Pt2BiSb (#187) by r²SCAN → phonon-limited resistivity at 300 K 16.4 μΩ cm
alpha-tantalum hemicarbide (#164) by PBEsol → phonon-limited resistivity at 300 K 14.8 μΩ cm; vs experiment: resistivity 49 μΩ cm (293 K)
ThIn3 (Pm-3m) by PBEsol → phonon-limited resistivity at 300 K 8.6 μΩ cm
Li3Pd2Ag (#164) by r²SCAN → phonon-limited resistivity at 300 K 3.9 μΩ cm